DFT results

Within GGA-PBEsol, a single Ta adatom at an A step (with a square microfacet) of Cu(111) (remark: the same calculation in r2SCAN+rVV10 missed its lab check on metal adatoms; the adatom is metastable, as it's lower once it enters or rearranges the surface; functionals disagree on its spin) is found to have an adatom adsorption energy at the lower step edge, referenced to the isolated atom (negative if bound) of -6.120 eV.